Q: What does GGA-PBEsol give for IrRh2Co3Ni2 (space group C2/m)?
A: The density of states N(E) averaged over approximately EF ± 0.4 eV is 1.405 states/eV per atom, the spin polarisation of the electronic states near the Fermi level is -22.97 %, the largest atomic spin magnetic moment is 1.468 μ_B and the formation energy referenced to the I4/mmm phases of IrRh2Ni5 and IrRh2Co5 is -5.849 meV per atom.

Q: What does rVV10 give for HfPt4S4Se6 (space group C2/m)?
A: The density of states N(E) averaged over approximately EF ± 0.4 eV is 0.161 states/eV per atom.

Task: estimate the HSE result for Ru2Co7Cu7 (space group P3m1).
Answer: density of states N(E) averaged over approximately EF ± 0.4 eV 0.340 states/eV per atom, spin polarisation of the electronic states near the Fermi level -12.55 % and largest atomic spin magnetic moment 2.131 μ_B

Q: What does HSE give for a Sc-on-Zr substitution in Zr2Pd9Ge (space group P4/mmm) (1 in 4) (remark: doubtful: the average over energy may be far from the value at the Fermi level itself, and can even change the other way)?
A: The density of states N(E) averaged over approximately EF ± 0.4 eV is 0.142 states/eV per atom.

Task: estimate the MS0 result for Sc3MgO (space group Pm-3m).
Answer: density of states N(E) averaged over approximately EF ± 0.4 eV 0.615 states/eV per atom

Q: What does HSE give for a Nb-on-Ta substitution (site 1 of 2) in Zr2Ta2MoC5 (space group Cm) (1 in 6)?
A: The density of states N(E) averaged over approximately EF ± 0.4 eV is 0.231 states/eV per atom.

Task: estimate the HSE result for a P-on-N substitution in ZrWN (space group P4/nmm) (1 in 8).
Answer: density of states N(E) averaged over approximately EF ± 0.4 eV 0.576 states/eV per atom

Q: What does GGA-PBEsol give for Fe14CoGe (space group Cmmm)?
A: The density of states N(E) averaged over approximately EF ± 0.4 eV is 0.928 states/eV per atom, the spin polarisation of the electronic states near the Fermi level is 5.42 % and the largest atomic spin magnetic moment is 2.298 μ_B.

Task: estimate the r²SCAN+rVV10 result for Hf3Ta2S2Se8 (space group Cm).
Answer: density of states N(E) averaged over approximately EF ± 0.4 eV 0.282 states/eV per atom

Q: What does r²SCAN give for a neutral La vacancy in LaHfNbN3 (space group P21/m) (24-atom cell)?
A: The density of states N(E) averaged over approximately EF ± 0.4 eV is 0.364 states/eV per atom.

Q: What does GGA-PBEsol give for a neutral Zr-on-Cu antisite defect in Zr4CuP (space group P4/mcc) (24-atom cell)?
A: The density of states N(E) averaged over approximately EF ± 0.4 eV is 0.854 states/eV per atom.

Task: estimate the vdW-DF-cx result for VMo (space group Pmmn).
Answer: density of states N(E) averaged over approximately EF ± 0.4 eV 0.871 states/eV per atom

Q: What does HSE give for a neutral Hf vacancy (next to 12 Al and 4 Hf) in Hf3NbAl8 (space group R3m) (48-atom cell)?
A: The density of states N(E) averaged over approximately EF ± 0.4 eV is 0.340 states/eV per atom.

Q: What does HSE give for Sb substituting for Ge (site 2 of 2) in Pd2Ge (space group P31m) (1 in 9)?
A: The density of states N(E) averaged over approximately EF ± 0.4 eV is 0.156 states/eV per atom.

Task: estimate the GGA-PBEsol result for Mg3Ru (space group I4/mmm).
Answer: density of states N(E) averaged over approximately EF ± 0.4 eV 0.562 states/eV per atom

Q: What does r²SCAN give for Ti2FeIr2PdAl2 (space group P-4m2)?
A: The density of states N(E) averaged over approximately EF ± 0.4 eV is 0.440 states/eV per atom, the spin polarisation of the electronic states near the Fermi level is 23.23 % and the largest atomic spin magnetic moment is 1.629 μ_B.